Calculations on Cr3Pd (Pm-3n) with optB88-vdW (remark: doubtful: it includes the strain energy of another functional's geometry) yield a formation energy per atom of 0.2 eV atom⁻¹.

Calculations on HfV2C2 (R-3m, no. 166) with PBEsol yield a formation energy per atom of -0.6 eV atom⁻¹.

Calculations on LaCrC2 (Amm2, no. 38) (P = 4 GPa) with PBEsol+DMFT yield a max. long-lived d moment (PM state) of 0.961 Bohr magnetons, a maximum equal-time d-shell moment of 2.176 Bohr magnetons and a quasiparticle mass renormalisation of 1.890.

With OFR2, we obtain for V4AuAlGe2 (P-6m2) a D(E) averaged from about 0.2 eV below to about 0.2 eV above EF of 1.010 states/eV per atom.

Calculations on Hf2SeS (P-3m1, no. 164) with HSE06 (remark: doubtful: it includes the strain energy of another functional's geometry) yield a formation energy per atom of -1.4 eV atom⁻¹.

With r²SCAN, we obtain for La8Y2Sb2SeS3 (C2/m, no. 12) a D(E) averaged from about 0.4 eV below to about 0.4 eV above EF of 0.952 states/eV per atom.

With PET-OMAD-S+D3(BJ) (machine-learned potential), we obtain for P3Cl14Br (I4/m, no. 87) (uniaxial [110] strain of -2%) a mean atomic volume of 24 Å³/atom.

Calculations on Cu4Cd3GeBi4 (P-43m, no. 215) with rSCAN yield a D(E) averaged from about 0.4 eV below to about 0.4 eV above EF of 0.339 states/eV per atom.